Simulation summary

| crystal | case | functional | remark | result |
|---|---|---|---|---|
| NH3 on the bare molybdenum (110) surface | 0.89 intact molecules per nm² | r²SCAN+rVV10 | - | net Bader charge on the adsorbate 0.06 e; work function change on adsorption -0.73 eV |
| HfCp(NMe2)3 adsorbed on amorphous SiO2 with 4.1 OH per nm² | 0.69 intact molecules per nm² | r²SCAN+rVV10 | one small patch, and a learned potential made the glass; the surface is metastable, as it has a lower form; at best metastable, as a reacted form is lower in r2SCAN+rVV10 | net Bader charge on the adsorbate 0.19 e; vacuum level shift on adsorption -0.83 eV |
| N2 adsorbed on the Rh(111) surface precovered with 7.0 × 10^14 Cl atoms/cm² | supercell area of 1.01 nm² | rev-vdW-DF2 | - | net Bader charge on the adsorbate -0.01 e; work function change on adsorption 0.00 eV; highest harmonic wavenumber of the adsorbate 2349 cm-1 |
| CH3NHCH2C adsorbate on Ni(111) | - | rev-vdW-DF2 | - | net Bader charge on the adsorbate -0.29 e; work function change on adsorption (one adsorbate per 0.85 nm²) -1.26 eV; highest harmonic wavenumber of the adsorbate 3317 cm-1 |
| SiN adsorbed on RhAl(110) exposing both Al and Rh atoms | - | rev-vdW-DF2 | - | net Bader charge on the adsorbate -0.97 e; work function change on adsorption (one adsorbate per 1.01 nm²) -0.10 eV; highest harmonic wavenumber of the adsorbate 738 cm-1 |
| MoCl adsorbate on a tetragonal MoSi2(112) slab with Si termination and a pre-existing Si adlayer of 7.3 atoms/nm² | supercell area of 1.24 nm² | rev-vdW-DF2 | the surface itself rearranges; the layer rearranges into a higher form than its reference, and a lower one may exist; the search may have missed a lower arrangement of the layer | net Bader charge on the adsorbate -0.12 e; work function change on adsorption 0.32 eV; highest harmonic wavenumber of the adsorbate 303 cm-1 |
| SiF4 on 1 ML OH-capped 4H-SiC(0001) (one OH atop each top Si) | 1.02 intact molecules per nm² | r²SCAN+rVV10 | an idealized termination | net Bader charge on the adsorbate -0.01 e; vacuum level shift on adsorption 0.05 eV |
| CCHCHO adsorbed on Ru(0001) | - | rev-vdW-DF2 | - | net Bader charge on the adsorbate -0.81 e; work function change on adsorption (one adsorbate per 1.02 nm²) -0.47 eV; highest harmonic wavenumber of the adsorbate 3044 cm-1 |
| Ti(NMe2)4 adsorbed on bare amorphous InGaZnO4 | 0.86 intact molecules per nm² | r²SCAN+rVV10 | one small patch, and a learned potential made the glass; at best metastable, as a reacted form is lower in r2SCAN+rVV10 | net Bader charge on the adsorbate 0.23 e; vacuum level shift on adsorption -1.47 eV |
| Ni(acac)2 adsorbed on Al/Ni-terminated NiAl(110) precovered with 21.9 Ni per nm² | 1.64 nm² cell, acac: acetylacetonate | rev-vdW-DF2 | the program warned about an electronic state | net Bader charge on the adsorbate -0.36 e; work function change on adsorption -1.06 eV; highest harmonic wavenumber of the adsorbate 3068 cm-1 |
| atomic H adsorbed on Pt(111) | - | rev-vdW-DF2 | - | net Bader charge on the adsorbate -0.05 e; work function change on adsorption (one adsorbate per 1.29 nm²) -0.02 eV; highest harmonic wavenumber of the adsorbate 1019 cm-1 |
| HNEt2 adsorbed on hydroxylated α-Al2O3(0001), with 15.3 bridging OH per nm² | coverage 0.73 per nm², intact | r²SCAN+rVV10 | - | net Bader charge on the adsorbate 0.03 e; vacuum level shift on adsorption -0.18 eV |
| Al(N(CH3)3) adsorbed on Cu(111) | - | rev-vdW-DF2 | - | net Bader charge on the adsorbate 1.31 e; work function change on adsorption (one adsorbate per 0.9 nm²) -2.42 eV; highest harmonic wavenumber of the adsorbate 3037 cm-1 |
| Si2H6 adsorbed on a bare CoSi2(111) slab with a Si-Co-Si surface trilayer | 0.91 intact molecules per nm² | r²SCAN+rVV10 | at best metastable, as a reacted form is lower in r2SCAN+rVV10; some Bader basins are ill defined | net Bader charge on the adsorbate -0.04 e |
| GaMe3 adsorbed on bare bixbyite In2O3(111) | 0.56 intact molecules per nm² | r²SCAN+rVV10 | at best metastable, as a reacted form is lower in r2SCAN+rVV10 | net Bader charge on the adsorbate -0.02 e; vacuum level shift on adsorption -0.02 eV |
| CO2 on β-Si3N4(0001) with surface coverages of 6.0 OH/nm² and 6.0 NH/nm² | 0.67 intact molecules per nm² | r²SCAN+rVV10 | the surface is metastable, as it has a lower form | net Bader charge on the adsorbate -0.01 e; vacuum level shift on adsorption -0.07 eV |
| Ni(cyclo[CCHCHCHCH])Cp adsorbed on Ni/Si-terminated NiSi(111) | - | rev-vdW-DF2 | - | net Bader charge on the adsorbate -1.81 e; work function change on adsorption (one adsorbate per 1.54 nm²) -0.73 eV; highest harmonic wavenumber of the adsorbate 3126 cm-1 |
| HfCp2Cl2 adsorbed on bare RuO2(110) | 0.85 intact molecules per nm² | r²SCAN+rVV10 | the slab's magnetism is unchecked; the slab's magnetism is probably much exaggerated; at best metastable, as a reacted form is lower in r2SCAN+rVV10 | net Bader charge on the adsorbate 0.20 e; work function change on adsorption -1.95 eV; magnitude of the adsorbate's Hirshfeld spin moment 0.02 μB |
| CCHCHCHC adsorbed on Ru/Si-terminated CsCl-type RuSi(110) | - | rev-vdW-DF2 | - | net Bader charge on the adsorbate -2.03 e; work function change on adsorption (one adsorbate per 0.97 nm²) -0.46 eV; highest harmonic wavenumber of the adsorbate 3064 cm-1 |
| BuPO3H2 adsorbed on bare TiN(100) | coverage 0.56 per nm², intact | r²SCAN+rVV10 | at best metastable, as a reacted form is lower in r2SCAN+rVV10 | net Bader charge on the adsorbate -0.03 e; work function change on adsorption 0.06 eV |
| MoI on β-Mo2N(001) with both Mo and N atoms in the terminating layer | - | rev-vdW-DF2 | - | net Bader charge on the adsorbate -0.07 e; work function change on adsorption (one adsorbate per 1.08 nm²) -0.05 eV; highest harmonic wavenumber of the adsorbate 257 cm-1 |
| SiCl4 on the 2×1 reconstructed Si(100) surface terminated by one F per dimer atom | 0.85 intact molecules per nm² | r²SCAN+rVV10 | - | net Bader charge on the adsorbate 0.04 e; vacuum level shift on adsorption -0.13 eV |
| BCl3 adsorbed on a bare MgO(100) slab | 0.71 intact molecules per nm² | r²SCAN+rVV10 | a bond of the surface opens | net Bader charge on the adsorbate -0.12 e; vacuum level shift on adsorption 0.99 eV |
| Ta(HN(CH3)2)N adsorbed on N-terminated ε-TaN(10-11) | - | rev-vdW-DF2 | - | net Bader charge on the adsorbate -0.36 e; work function change on adsorption (one adsorbate per 1.12 nm²) -0.95 eV; highest harmonic wavenumber of the adsorbate 3139 cm-1 |